Ag2 Cd1 Sc1 in #225 by DFT-PBEsol → minimum optical phonon frequency ω_min at the Γ point (imaginary modes negative) 96.40 1/cm
tantalum ditelluride, isolated sheet by MACE-MPA-0 (machine-learned potential) → minimum optical phonon frequency ω_min at the Γ point (imaginary modes negative) 103.8 1/cm
Mo1 O4 Te1 in #65 by PET-OMat-S (machine-learned potential) → minimum optical phonon frequency ω_min at the Γ point (imaginary modes negative) -179.4 1/cm
PtSe2, sheet, +1.5% biaxial strain in its plane by GFN1-xTB (tight binding) → minimum optical phonon frequency ω_min at the Γ point (imaginary modes negative) 145.5 1/cm
carbon in #227, +1.5% strain applied along the [001] axis by DFT-PBEsol → minimum optical phonon frequency ω_min at the Γ point (imaginary modes negative) 1283 1/cm, one-third of the trace of the high-frequency dielectric tensor 5.816, mean long-wavelength refractive index 2.412, birefringence (ne − no) 0.039 [observed: unstrained C (diamond, Fd-3m): electronic permittivity = 5.66, refractive index = 2.42 (visible light); unstrained C (graphite, P63/mmc): size of the birefringence = 0.5 (single crystal)]
Al2 As1 Sb1 in #156 by DFT-PBEsol → minimum optical phonon frequency ω_min at the Γ point (imaginary modes negative) 52.16 1/cm
gallium(II) telluride, isolated sheet by DFT-PBEsol → minimum optical phonon frequency ω_min at the Γ point (imaginary modes negative) 43.47 1/cm
Cd5 Hg1 Se5 Te1 in #156 by Stillinger-Weber (force field) → minimum optical phonon frequency ω_min at the Γ point (imaginary modes negative) 28.60 1/cm